First-principles data

The initial uptake of tricarbonyl(trimethylenemethane)ruthenium after the inhibitor (dimethylamino)trimethylsilane (100 Pa; a full layer wherever it stays) on (100) face of Cu2O with 5.6 bridging OH groups per square nanometer, as a model of natively oxidized copper, against amorphous SiO2 with 4.1 OH groups per square nanometer (p_precursor = 10 Pa) was studied in transition-state theory on HSE06-D3(BJ)//r2SCAN+rVV10 (no better than guessing on published processes) (remark: r2SCAN+rVV10 missed its lab check on sticking probabilities; first steps on ideal surfaces, not a film's selectivity; one patch of a glass that a learned potential made; the limits are for a further step that takes 1 s or no time; the reference surface relaxed to a lower form; the slab has a lower form; this approach missed its lab check on selectivity; uptake on SiO2 is rough; uptake on oxidised Cu may be too low), where its lower-bound log₁₀ uptake-rate ratio, oxidised Cu/SiO2, at 150 °C equals -11.2, its lower-bound log₁₀ uptake-rate ratio, oxidised Cu/SiO2, at 250 °C equals -9.0, its upper limit of log10 of the uptake rate on oxidised Cu over that on SiO2 at 150 °C equals -7.3 and its upper limit of log10 of the uptake rate on oxidised Cu over that on SiO2 at 250 °C equals -5.1.